1. NbMoS4 (Pmma): GFN1-xTB (tight binding) density of states within about 0.4 eV of the Fermi energy 0.573 states/eV per atom
2. WS2 (tungsten(IV) sulfide) (P6_3/mmc), under -1.5% of biaxial strain in the (0001) plane: PBE+D3(BJ) cell parameter a 3.106 Å, length of lattice vector c 12.19 Å [observed: unstrained WS2 (2H, P63/mmc): a = 3.154 Å]
3. MnP-type palladium monosilicide, V_Si^0, 32-atom cell, Pd-rich: SevenNet-l3i5 (machine-learned potential) formation energy -0.3 eV
4. TiTaNbAl9 (Fmm2), In_Al (next to 8 Al, 2 Ta and 2 Ti), 3.7% In: r²SCAN density of states within about 0.4 eV of the Fermi energy 0.257 states/eV per atom
5. fluorite-type cobalt disilicide (Fm-3m), (111) facet, 6.1 Å film: GGA-PBE density of states within about 0.2 eV of the Fermi energy 0.574 states/eV per atom
6. Heusler ZrCu2Al (Fm-3m), (110) surface, 8.7 Å film: GGA-PBEsol WF 4.4 eV
7. NiAsSe3 (C2/m): DFT-LDA density of states within about 0.4 eV of the Fermi energy 0.556 states/eV per atom
8. PbBrI (R3m), sheet, 1 layer: vdW-DF-cx computed E_g (direct) 3.175 eV
9. TiW (P2_1/m), (001) facet, 10.3 Å film: r²SCAN WF 3.4 eV
10. Mg3Zn2CdO6 (P31m): r²SCAN cell parameter a 5.746 Å, length of lattice vector c 5.236 Å, volumetric mass density 4.570 g/cm^3, average nearest-neighbor distance 1.988 Å, minimum interatomic distance 1.960 Å
11. PdAu2, (001) film, about 12 Å thick, with Li for the outermost Au: GGA-PBE average nearest-neighbor distance 2.656 Å, thickness t measured between outermost atomic centres 8.979 Å, substituent–host nearest-neighbor distance in the film 2.557 Å
12. MnCu2 (P-3m1), (0001) facet, 18.7 Å film: r²SCAN (remark: doubtful) density of states within about 0.2 eV of the Fermi energy 1.048 states/eV per atom
13. Li2Fe2PAs (P4mm), Se substituting for P, 1 in 4: GGA-PBE cell parameter a 3.760 Å, length of lattice vector c 5.990 Å, doped-site bond distance d_avg, averaged over the 4 nearest neighbours 2.319 Å, relative change in mean atomic volume 1.139 %
14. SbSeI (antimony selenide iodide) (Pnma), Te_I, 1 in 8: PBE+D3(BJ) cell spin magnetic moment 0.998 μ_B, maximum local spin moment 0.311 μ_B
15. Hf2Si2PI (P4mm), neutral Si vacancy, 24-atom cell, from the pure elements: GGA-PBE (remark: doubtful: it includes the strain energy of another functional's geometry) formation energy 2.1 eV
16. rock-salt strontium monosulfide (Fm-3m), (001) facet, 17.7 Å film: HSEsol computed E_g (direct) 3.212 eV [observed: bulk SrS (NaCl structure, Fm-3m): smallest direct gap 4.83 eV (2 K, at X)]